HISS run on N vacancy with added O near the interface of Al2O3 on GaN(0001), 1.5 Å into the GaN from interface 1, the Ga face, (0001), of GaN against Al2O3 (remark: one site in one model; a metastable level in HSE06; the same calculation in HSE06 missed its lab check) finished: energy of the 0/-1 transition level relative to the valence-band edge of GaN = 3.42 eV
HISS run on an O vacancy near the interface of SiO2 on the polar faces of GaN, 1.4 Å into the amorphous SiO2 from interface 2, the N face, (000-1), of GaN against SiO2, at a site bonded to 2 Si (remark: one site in one model; one charge is only metastable; includes a wider rearrangement of the stack; not converged with the cell's size; the same calculation in HSE06 missed its lab check) finished: energy of the +2/+1 transition level relative to the valence-band edge of GaN = 4.09 eV